Simulation summary

- HfZrN<sub>2</sub> (#187), +0.75% (10-10) biaxial strain: r2SCAN meta-GGA (remark: doubtful) average band velocity magnitude at E<sub>F</sub> 4.753 10⁵ m/s
- Sn3C2Ge (I-4m2), -2% uniaxial strain along [110]: DFT (PBEsol) volume 19.4 Å3/atom
- KBaI<sub>2</sub>Br (#123): SevenNet-0 (machine-learned potential) volume 55.1 Å3/atom
- LiBiO<sub>3</sub> (#167): MACE-MPA-0+D3(BJ) (machine-learned potential) B<sub>0</sub> 114 GPa